Simulation summary

- C_O+F near the a-SiO2/a-InGaZnO4 interface (model 2), 4.0 Å from interface 1 on the amorphous InGaZnO4 side: TASK (remark: one site in one model; shallow levels aren't counted; includes a wider rearrangement of the stack) stable charge state q at E_F = E_V (amorphous InGaZnO4) 3 e, thermodynamically stable charge state for E_F at the a-InGaZnO4 CBM 1 e
- aluminum on the gallium site near the interface of a-Al2O3 on a-InGaZnO4, 2.2 Å from interface 1 on the amorphous InGaZnO4 side: HSE06 hybrid DFT (remark: one site in one model; shallow levels aren't counted; includes a wider rearrangement of the stack) stable charge state q at E_F = E_V (amorphous InGaZnO4) 2 e, thermodynamically stable charge state for E_F at the a-InGaZnO4 CBM 0.00 e